Relaxed structures from a DFT study of Mo(C6H6)2 adsorbed on bare α-MoO3(010)

They can include metastable forms and reference structures, such as a clean host or a free molecule. Learned potentials proposed many of the starting structures, and made any amorphous part.

A slab (C12H12Mo19O54), relaxed in r2SCAN+rVV10 with the first 27 atoms held:
97
Lattice="11.0355 0 0 0 11.7096 0 0 0 27" pbc="T T F"
O 2.753 3.767 5
O 6.432 3.767 5
O 10.111 3.767 5
O 2.753 7.671 5
O 6.432 7.671 5
O 10.111 7.671 5
O 2.753 11.574 5
O 6.432 11.574 5
O 10.111 11.574 5
Mo 2.754 3.602 6.657
Mo 6.432 3.602 6.657
Mo 10.111 3.602 6.657
Mo 2.754 7.505 6.657
Mo 6.432 7.505 6.657
Mo 10.111 7.505 6.657
Mo 2.754 11.409 6.657
Mo 6.432 11.409 6.657
Mo 10.111 11.409 6.657
O 2.754 1.868 6.876
O 6.432 1.868 6.876
O 10.111 1.868 6.876
O 2.754 5.771 6.876
O 6.432 5.771 6.876
O 10.111 5.771 6.876
O 2.754 9.674 6.876
O 6.432 9.674 6.876
O 10.111 9.674 6.876
O 8.278 0.004 7.189
O 4.585 3.886 7.194
O 8.263 3.91 7.23
O 0.913 7.769 7.212
O 4.591 7.794 7.184
O 8.277 7.788 7.19
O 0.913 11.693 7.209
O 4.591 11.704 7.18
O 0.923 3.869 7.267
O 10.081 3.893 8.854
O 6.434 0.006 9
O 6.449 3.877 9.034
O 2.772 7.779 9.029
O 6.443 7.804 9.001
O 10.093 7.776 9.047
O 2.768 11.697 9.02
O 10.108 11.707 9.04
O 2.759 3.903 9.125
O 8.261 9.828 9.289
O 0.912 1.965 9.419
O 4.608 2.005 9.37
O 8.262 1.995 9.397
O 0.904 5.819 9.44
O 4.63 5.895 9.365
O 8.247 5.897 9.446
O 0.903 9.728 9.354
O 4.611 9.806 9.359
Mo 0.866 3.746 9.506
Mo 8.287 4.141 9.481
Mo 4.597 0.242 9.572
Mo 8.271 0.234 9.558
Mo 4.59 4.14 9.606
Mo 0.924 7.633 9.589
Mo 4.596 8.046 9.57
Mo 8.27 8.087 9.553
Mo 0.929 11.504 9.57
O 8.26 0.025 11.226
O 4.594 0.09 11.237
O 0.321 3.855 11.204
O 8.71 3.918 11.197
O 4.597 7.887 11.235
O 8.265 7.995 11.228
O 0.98 11.662 11.239
O 4.63 4.004 11.276
O 0.967 7.823 11.25
H 10.244 6.001 11.894
H 10.158 0.645 12.426
H 7.883 5.699 12.627
Mo 10.026 3.615 12.661
C 9.982 6.1 12.947
H 1.258 1.747 13.022
C 10.161 1.436 13.159
H 8.003 1.504 13.291
C 8.64 5.985 13.344
C 0.349 2.067 13.515
H 0.921 6.769 13.481
C 8.926 1.934 13.656
C 10.94 6.64 13.825
C 0.367 3.159 14.421
C 8.924 3.014 14.568
C 8.269 6.384 14.633
H 1.29 3.657 14.678
H 7.993 3.437 14.915
C 10.161 3.634 14.912
H 7.231 6.322 14.935
C 10.557 7.038 15.089
H 10.145 4.533 15.512
C 9.218 6.91 15.49
H 0.249 7.471 15.764
H 8.922 7.249 16.476

A slab (C12H12Mo19O54), relaxed in r2SCAN+rVV10 with the first 27 atoms held:
97
Lattice="11.0355 0 0 0 11.7096 0 0 0 27" pbc="T T F"
O 2.753 3.767 5
O 6.432 3.767 5
O 10.111 3.767 5
O 2.753 7.671 5
O 6.432 7.671 5
O 10.111 7.671 5
O 2.753 11.574 5
O 6.432 11.574 5
O 10.111 11.574 5
Mo 2.754 3.602 6.657
Mo 6.432 3.602 6.657
Mo 10.111 3.602 6.657
Mo 2.754 7.505 6.657
Mo 6.432 7.505 6.657
Mo 10.111 7.505 6.657
Mo 2.754 11.409 6.657
Mo 6.432 11.409 6.657
Mo 10.111 11.409 6.657
O 2.754 1.868 6.876
O 6.432 1.868 6.876
O 10.111 1.868 6.876
O 2.754 5.771 6.876
O 6.432 5.771 6.876
O 10.111 5.771 6.876
O 2.754 9.674 6.876
O 6.432 9.674 6.876
O 10.111 9.674 6.876
O 0.912 3.89 7.193
O 4.594 3.89 7.184
O 8.274 3.885 7.198
O 0.913 7.811 7.193
O 4.594 7.797 7.188
O 8.274 7.806 7.198
O 0.926 11.706 7.238
O 4.593 11.693 7.2
O 8.26 11.702 7.241
O 10.115 0.028 8.847
O 2.748 3.912 8.998
O 6.436 3.91 9.011
O 10.117 3.893 9.022
O 2.746 7.833 9.008
O 6.437 7.838 9.017
O 10.117 7.823 9.014
O 2.735 11.697 9.095
O 6.44 11.69 9.09
O 0.909 5.918 9.3
O 8.291 5.896 9.321
O 0.931 2.006 9.374
O 4.584 1.994 9.373
O 8.278 1.981 9.386
O 4.588 5.894 9.368
O 0.889 9.826 9.447
O 4.586 9.808 9.399
Mo 0.884 0.249 9.496
Mo 8.301 0.212 9.495
Mo 0.924 4.174 9.537
O 8.297 9.813 9.47
Mo 4.597 0.22 9.623
Mo 4.593 4.119 9.577
Mo 8.264 4.141 9.553
Mo 4.598 8.029 9.586
Mo 8.272 8.018 9.573
Mo 0.922 8.051 9.558
O 8.771 0.148 11.22
O 0.408 0.161 11.204
O 4.592 3.985 11.243
O 8.225 4.024 11.228
O 0.96 4.061 11.213
O 0.934 7.823 11.22
O 8.241 7.794 11.232
O 4.609 0.116 11.294
O 4.602 7.888 11.251
H 10.396 9.726 11.874
H 10.155 3.373 12.396
H 8.034 9.973 12.628
Mo 10.082 0.396 12.677
C 10.145 9.621 12.928
H 1.282 2.328 12.994
C 10.181 2.585 13.131
H 8.025 2.461 13.287
C 8.805 9.712 13.339
C 0.384 1.992 13.495
H 1.107 9.013 13.451
C 8.963 2.064 13.653
C 0.089 9.118 13.803
C 0.432 0.912 14.412
C 8.989 1 14.583
C 8.457 9.311 14.635
H 1.368 0.432 14.657
C 10.241 0.404 14.916
H 8.07 0.566 14.948
H 7.421 9.35 14.947
C 10.766 8.722 15.074
C 9.427 8.815 15.486
H 10.252 11.223 15.528
H 0.475 8.315 15.747
H 9.149 8.475 16.477

A slab (C12H12Mo19O54, net moment 2 μB), relaxed in r2SCAN+rVV10 with the first 27 atoms held:
97
Lattice="11.0355 0 0 0 11.7096 0 0 0 27" pbc="T T F"
O 2.753 3.767 5
O 6.432 3.767 5
O 10.111 3.767 5
O 2.753 7.671 5
O 6.432 7.671 5
O 10.111 7.671 5
O 2.753 11.574 5
O 6.432 11.574 5
O 10.111 11.574 5
Mo 2.754 3.602 6.657
Mo 6.432 3.602 6.657
Mo 10.111 3.602 6.657
Mo 2.754 7.505 6.657
Mo 6.432 7.505 6.657
Mo 10.111 7.505 6.657
Mo 2.754 11.409 6.657
Mo 6.432 11.409 6.657
Mo 10.111 11.409 6.657
O 2.754 1.868 6.876
O 6.432 1.868 6.876
O 10.111 1.868 6.876
O 2.754 5.771 6.876
O 6.432 5.771 6.876
O 10.111 5.771 6.876
O 2.754 9.674 6.876
O 6.432 9.674 6.876
O 10.111 9.674 6.876
O 8.278 0.004 7.19
O 4.588 3.883 7.197
O 8.267 3.897 7.247
O 0.912 7.771 7.208
O 4.591 7.792 7.177
O 8.276 7.784 7.193
O 0.911 11.698 7.205
O 4.591 11.704 7.172
O 0.92 3.874 7.262
O 10.089 3.897 8.893
O 6.43 0.023 8.98
O 10.1 0.003 9.04
O 2.773 7.778 9.029
O 6.438 7.804 8.979
O 10.087 7.782 9.033
O 2.772 11.705 9.012
O 2.747 3.905 9.123
O 6.455 3.886 9.055
O 0.918 9.745 9.335
O 8.255 9.823 9.299
O 0.915 1.982 9.386
O 4.604 2.007 9.375
O 8.261 2 9.413
O 4.625 5.881 9.369
O 8.251 5.857 9.43
O 4.612 9.801 9.364
Mo 8.264 0.211 9.549
Mo 0.88 3.774 9.524
Mo 8.292 4.098 9.497
O 0.904 5.829 9.466
Mo 8.265 8.069 9.531
Mo 4.594 0.228 9.571
Mo 4.591 4.117 9.612
Mo 0.921 7.673 9.585
Mo 4.595 8.03 9.569
Mo 0.927 11.535 9.555
O 8.223 0.002 11.218
O 4.599 0.085 11.238
O 0.422 3.844 11.241
O 8.698 3.93 11.231
O 0.928 7.893 11.243
O 4.604 7.875 11.236
O 8.242 7.942 11.206
O 0.967 11.688 11.228
O 4.612 3.996 11.285
H 9.998 6.041 11.749
H 10.151 0.638 12.262
Mo 10.052 3.596 12.686
H 1.223 5.852 12.752
C 10.122 6.12 12.826
C 10.108 1.405 13.017
H 7.938 1.457 13.059
H 8.039 6.533 13.162
H 1.217 1.497 13.256
C 0.373 6.079 13.382
C 8.837 1.857 13.511
C 0.271 1.874 13.626
C 9.02 6.48 13.616
C 0.225 2.92 14.544
C 8.777 2.853 14.486
C 0.554 6.433 14.718
H 7.821 3.247 14.809
H 1.135 3.358 14.932
C 9.984 3.492 14.892
C 9.213 6.834 14.941
H 1.55 6.441 15.142
H 9.945 4.351 15.545
C 10.499 6.824 15.485
H 8.37 7.145 15.546
H 10.65 7.131 16.513
